Calculated properties

Compound, Case, Method, Remark, Result
amorphous Ga-Zn-O with Ga:Zn = 1:1, "36 Ga atoms, defect-free, quenched sample 7", LAK on r2SCAN geometries, such values missed their lab check; a learned potential made the glass, mean absolute ⁷¹Ga quadrupolar coupling constant C_Q over all sites 16.6 MHz; mean absolute ⁷¹Ga C_Q of the 31 GaO4 sites 16.5 MHz; mean absolute ⁷¹Ga C_Q of the 4 GaO5 sites 17.7 MHz
ferroelectric orthorhombic HfO2, "W_Hf center, charge +1, spin 1/2, about C1 symmetry, nucleus: Hf with 7 O at 2.03 to 2.26 Å, 3.47 Å from the atom with the most spin", r2SCAN on HSE06 geometries, hardly checked against measurements for such a metal; the electron may be partly the host's own; the isotropic part lacks core polarization, isotropic hyperfine coupling constant of ¹⁷⁷Hf 13.2 MHz; axial part (A∥ − A_iso)/2 of the ¹⁷⁷Hf hyperfine tensor 0.30 MHz